Crystal & Space group & Method & Result \\
\hline
LiGaSeS & Cc, No. 9 & DFT (r2SCAN) & band gap pressure coefficient 84.0 meV/GPa; calculated derivative of the band gap with respect to ln V -3.67 eV; calculated direct-gap volume deformation potential aV -3.67 eV; bulk modulus 43.7 GPa \\
La2Ni4AgP3 & P-4m2, No. 115 & DFT (r2SCAN) & absorption cross section per unit volume of a small sphere in water from 400 to 700 nm 16 μm²/μm³; absorption cross section per unit volume of a small sphere in water from 700 to 1350 nm 6.8 μm²/μm³ \\
Ce2OsPt3Si4 & P-4m2, No. 115 & DFT (r2SCAN) & magnetic moment 0.00 μB/atom \\
YWN3 & Pmc21, No. 26 & DFT (r2SCAN) & formation energy relative to the convex hull 37 meV atom⁻¹; cohesive energy 6.48 eV atom⁻¹; theoretical density 8.07 g/cm³; formation enthalpy with spin-orbit coupling -1.174 eV atom⁻¹ \\
AgAuF5 & C2/c, No. 15 & r2SCAN+rVV10 shifted to the HSE06 gap & calculated absorption threshold measured from the band-gap energy 0.08 eV; energy at which direct absorption first reaches 10 per micrometre 2.66 eV; direct-transition absorption coefficient α(589 nm) 0.00 per μm; ideal solar cell efficiency for a 0.5 μm thick absorber with direct absorption only 9.9 % \\
K2PdTeS & Imm2, No. 44 & r2SCAN+rVV10 & calculated Eg^dir (with SOC) 1.43 eV \\
BaAg2InSn & Imm2 & DFT (r2SCAN) & imaginary part of the interband dielectric function at 3 eV 12; imaginary part of the interband dielectric function at 5 eV 4.6 \\
C6H8AgIN2 & P-1, No. 2 & r2SCAN+rVV10 & electron band mass 2.40 mₑ \\
TlPb2Cl6 & P42/mnm, No. 136 & r2SCAN+rVV10 & magnetic moment 0.00 μB/atom \\
Y2OSe2 & Pnma & hybrid DFT (HSE06) & calculated E_gap 2.66 eV \\
NbIr3Al2 & P4/mmm, No. 123 & DFT (r2SCAN) & calculated electronic band gap Eg with SOC included 0.00 eV \\
AcAgMo2O8 & P-3m1 & hybrid DFT (HSE06) & calculated min. direct gap 4.84 eV; calculated electronic band gap Eg with SOC included 4.75 eV; calculated Eg^dir (with SOC) 4.75 eV \\
CuSc5S8 & F-43m, No. 216 & DFT (r2SCAN) & B0 80 GPa \\
Mg3HfZr3 & P63/m, No. 176 & DFT (r2SCAN) & D(EF) with spin-orbit interaction 0.76 per eV per atom; cohesive energy Ec including the spin-orbit interaction 3.96 eV atom⁻¹ \\
Na5TlBr6 & C2/m, No. 12 & r2SCAN+rVV10 & average volume per atom 27.6 Å³/atom \\
La2US5 & Pnma, No. 62 & DFT (r2SCAN) & formation energy relative to the convex hull 0.0 meV atom⁻¹; cohesive energy 5.83 eV atom⁻¹; theoretical density 5.94 g/cm³; formation enthalpy with spin-orbit coupling -2.314 eV atom⁻¹ \\
ThPtGa & P-62m & DFT (r2SCAN) & Pt–Ga nearest-neighbor distance 2.70 Å; Th–Pt nearest-neighbor distance 3.01 Å \\
ZrZn11 & I41/amd & DFT (r2SCAN) & L* (CIELAB colour) 83; CIE a* 0.00; yellowness (b*) -3; C* (CIELAB color) 3 \\
Sr4PtAg3 & Pmm2 & DFT (r2SCAN) & average volume per atom 30.1 Å³/atom \\
Ca2Rh4PdAs3 & P-4m2, No. 115 & DFT (r2SCAN) & Ca 3d partial density of states at the Fermi level per eV per Ca atom 0.34; Rh 4d partial density of states at the Fermi level per eV per Rh atom 0.76; Pd 4d partial density of states at the Fermi level per eV per Pd atom 0.93; As 4s partial density of states at the Fermi level per eV per As atom 0.040; As 4p partial density of states at the Fermi level per eV per As atom 0.52 \\
HfOsSi & P-62m, No. 189 & DFT (r2SCAN) & bare intraband plasma frequency ħω_p 4.33 eV; smallest eigenvalue of the unscreened plasma frequency tensor 2.53 eV; lowest plasmon energy 21.97 eV; solar absorptivity of the opaque material 47 %; visible transmittance T_vis at a film thickness of 10 nm 28 %; hyperbolic bandwidth 0.20 eV \\
YPd4Pt & C2/m & DFT (r2SCAN) & hyperbolic bandwidth 0.00 eV; average interband contribution to Im(ε) in the 800–2500 nm range 40 \\
CaPuV2O8 & I-4m2, No. 119 & r2SCAN+U & formation energy relative to the convex hull 0.0 meV atom⁻¹; theoretical density 5.23 g/cm³ \\
AgZn5Ga2 & I4/mmm, No. 139 & DFT (r2SCAN) & real permittivity ε′ at 633 nm -37; optical dielectric constant (imaginary part, 633 nm) 21 \\